Computed values

Compound	Space group	Method	Calculated smallest valence-to-conduction band separation at the same k-point [eV]	Crystal density [g/cc]	Energy relative to competing phases [meV per atom]
ZnGa2AsP2H3Se	Pm	HSE06	2.47	3.75	32